Calculated properties

Q: What does RPBE//r2SCAN+rVV10 give for the etch step (*O)3SiF + HF(g) + HF(g) → (*O)2SiF2 + *OH + HF(g) (HF breaking the Si-O back bond, with a second HF as the proton's relay) on α-quartz SiO<sub>2</sub>(10-10) surface with 7.6 vicinal Si-OH groups per nm² (cell area 1.31 nm²) (remark: not checked against measurements; a better way to the gas may need less; the reference surface relaxed to a lower form)?
A: The desorption energy of the gas-phase product is -0.01 eV.

Task: estimate the HSE06-D3(BJ)//r2SCAN+rVV10 with a CCSD(T) cluster correction result for the reaction O-H* + AlMe3 → O-AlMe2* + CH4 (first ligand exchange) on Si(111), with one OH on each top Si atom (cell area 1.15 nm²) (remark: not checked against measurements; includes a rearrangement after desorption).
Answer: desorption energy E<sub>des</sub> of the gaseous product -0.24 eV

Q: What does RPBE//r2SCAN+rVV10 give for the etch step (*N)2Si(OH)2 + H2O(g) + H2O(g) → (*N)Si(OH)3 + *NH + H2O(g) (H2O breaking the Si-N back bond, with a second H2O as the proton's relay; once the site has reacted with 1 H2O; the site also has a dative bond to *NH2) on β-Si<sub>3</sub>N<sub>4</sub>(0001) with NH<sub>2</sub> and NH coverages of 6.0 and 6.0 nm⁻² (cell area 1.50 nm²) (remark: not checked against measurements; a better way to the gas may need less; includes the relief of any strain from the step before; other bonds change too)?
A: The desorption energy of the gas-phase product is 0.38 eV.